## amorphous form of InGaZnO<sub>4</sub>, O atom (bonded to 2 In, 1 Ga and 1 Zn; 3.08 Å from the defect) at an O vacancy holding two H (charge +2; as one H on metal and a hydroxyl; the missing O was bonded to 2 Ga and 1 Zn; nearest metals Ga at 1.8 Å, Ga at 1.9 Å, Zn at 2.5 Å, Zn at 3.9 Å and Ga at 3.9 Å)
LAK on r2SCAN geometries results
remark: such values missed their lab check; a learned potential made the glass
quadrupole coupling C_Q of ¹⁷O: 2.59 MHz